Calculations on a Ga atom (bonded to 4 O; 2.56 Å from the defect) at an O vacancy holding two H (charge 0; as two H on metals; the missing O was bonded to 2 In, 1 Ga and 1 Zn; nearest metals In at 2.1 Å, Zn at 2.2 Å, Ga at 2.3 Å, In at 2.6 Å and Zn at 3.0 Å) in amorphous InGaZnO4 with HSE06 on r2SCAN geometries (remark: such values missed their lab check; a learned potential made the glass) yield a quadrupole coupling C_Q of ⁷¹Ga of 19.4 MHz.
Calculations on an ordered monolayer of the alcohol C4H10O (R-OH → RO* + ½ H2, R = butyl) on clean W(110) single-crystal surface with optB88-vdW on rev-vdW-DF2 geometries (remark: not checked against measurements; a small difference, which magnifies errors) yield a reaction energy per added molecule (on going from 3.54 to 4.04 per nm², negative if favourable) of -1.6 eV and a reaction energy per added molecule (on going from 4.04 to 4.72 per nm², negative if favourable) of -1.1 eV.